DFT results

1. low-density a-InGaZnO4 (ρ = 4.75 g/cm³), Ga atom (neighbours O at 1.83, 1.84 and 1.85 Å; H at 1.59 Å; nearest metal Zn at 2.96 Å; 1.59 Å from the defect) at an O vacancy holding one H (charge -1; as H on metal; the missing O was bonded to 1 In, 2 Ga and 1 Zn; nearest metals Ga at 1.9 Å, Ga at 2.2 Å, In at 2.3 Å, Ga at 2.9 Å and Zn at 3.0 Å): r²SCAN ΔSCF (remark: not checked against measurements; a learned potential made the glass; metals trap two of the electrons, and in HSE06 such forms are almost never as stable as charge +1; without the cell's charged background, about 0.2 eV higher per unit of positive charge) core-level Ga 2p binding-energy shift (relative to its element's mean in the defect-free film) -0.35 eV